Compound, Symmetry, System, Method, Theoretical band gap [eV], experiment
fcc iridium, -, +1.5% biaxial strain parallel to (110), HSE06, 0.00, "unstrained Ir (fcc, Fm-3m): band gap = 0 eV (a metal, no gap)"
SrNiSn3, "I4mm, no. 107", -, PBEsol+SOC, 0.00, "band gap = 0 eV (a metal, no gap)"